Simulation summary

HSE06 gives a near-interface interstitial H atom in the Al2O3-on-In0.5Ga0.5As(110) stack (0.3 Å into the amorphous Al2O3 from interface 2, the lower (110) face of In0.5Ga0.5As against Al2O3, bonded to 1 As at charge +1, bonded to 1 Al + 1 Ga at charge -1) (remark: one site in one model; shallow levels aren't counted) a stable charge from the valence band maximum to the conduction band minimum of In0.5Ga0.5As of 1 e.